Calculated properties

Q: What does GGA-PBEsol give for a neutral Al vacancy in Al2NP (space group R-3m) (28-atom cell)?
A: The density of states within about 0.4 eV of the Fermi level is 0.157 states/eV per atom.

Task: estimate the GGA-PBEsol result for Ti_Lu (site 2 of 2) in Lu₂NbVO₈ (space group I4̄) (substitution level 1/4).
Answer: net spin moment of the cell 0.961 μB and largest spin moment on one atom 0.241 μB